DFT results

AsCdNaO$_{4}$ (I$\bar{4}$) was studied in MVS, where its harmonic mean of the directional hole effective masses equals 5.371 m₀. Within GGA-PBEsol, GaNi$_{6}$Si (P4/mmm) is found to have a magnetization M of 0.1 μ_B/atom. Within GGA-PBEsol, LiAgB2S4 (I-4) is found to have a V/N of 15 Å³/atom. ZrNbVN3 (Imm2) was studied in rSCAN, where its N(E) within ~0.2 eV of E$_{F}$ equals 0.397 states/eV per atom, its degree of spin polarisation around E$_{F}$ equals 25.78 % and its maximum spin magnetic moment on a single atom equals 1.858 μ_B.